DFT results

Calculations on a vacancy on the Ga site near the interface of Al$_{2}$SiO$_{5}$ and GaN (0001) (3.5 Å into the GaN from interface 1, the Ga face, (0001), of GaN against Al2SiO5) with r²SCAN (remark: one site in one model; the defect moves or rebonds away from this site; includes a wider rearrangement of the stack; an unsure charge correction; the same calculation in HSE06 missed its lab check) yield a trap energy E$_{T}$ − E$_{V}$ for the +4/+3 transition, with respect to the GaN valence band of 0.22 eV.